rhombohedral Tl2Sb3Te6 (R-3m, No. 166) / r²SCAN+rVV10 / current spin polarization (I_maj − I_min)/(I_maj + I_min) 0.00 % / root mean square Fermi velocity 3.56 10⁵ m/s / smallest principal value of the plasma frequency tensor 2.02 eV / bulk resistivity times mean free path, ρ_0λ 36.4 10⁻¹⁶ Ω m² / ρλ along the best axis 32.9 10⁻¹⁶ Ω m² / worst-axis ρλ product 46.5 10⁻¹⁶ Ω m²
cubic Al2Ti6C (Fm-3m, No. 225) / r2SCAN / current spin polarization (I_maj − I_min)/(I_maj + I_min) -2 % / smallest principal value of the plasma frequency tensor 1.97 eV / plasma frequency maximized over polarization directions 1.97 eV / bulk resistivity times mean free path, ρ_0λ 20.0 10⁻¹⁶ Ω m² / ρλ along the best axis 20.0 10⁻¹⁶ Ω m² / worst-axis ρλ product 20.0 10⁻¹⁶ Ω m²
tetragonal RhMg2Sc2 (I4/mmm, No. 139) / r2SCAN / current spin polarization (I_maj − I_min)/(I_maj + I_min) 0.00 % / smallest principal value of the plasma frequency tensor 2.87 eV / plasma frequency maximized over polarization directions 4.27 eV / bulk resistivity times mean free path, ρ_0λ 16.7 10⁻¹⁶ Ω m² / ρλ along the best axis 14.4 10⁻¹⁶ Ω m² / worst-axis ρλ product 25.1 10⁻¹⁶ Ω m²
MgPt5Be4 (P4/mmm) / r2SCAN / current spin polarization (I_maj − I_min)/(I_maj + I_min) 0.00 % / smallest principal value of the plasma frequency tensor 6.23 eV / plasma frequency maximized over polarization directions 6.42 eV / bulk resistivity times mean free path, ρ_0λ 15.5 10⁻¹⁶ Ω m² / ρλ along the best axis 15.4 10⁻¹⁶ Ω m² / worst-axis ρλ product 15.5 10⁻¹⁶ Ω m²